Calculated properties

[RPBE on r2SCAN geometries] Al2Au in No. 225, point defect Ag_Au (remark: not checked against measurements): solution energy of Ag relative to bulk Ag and bulk Au = 1.33 eV
[DD-r2SCAN] ZnTe, point defect V_Zn, net spin 1 μB at charge -1 and 0 μB at charge -2 (remark: such values missed their lab check): photon energy of vertical emission on electron capture at charge -1, if radiative = 1.78 eV, E_abs for hole photoemission to the valence band from q = -1 (vertical) = 0.71 eV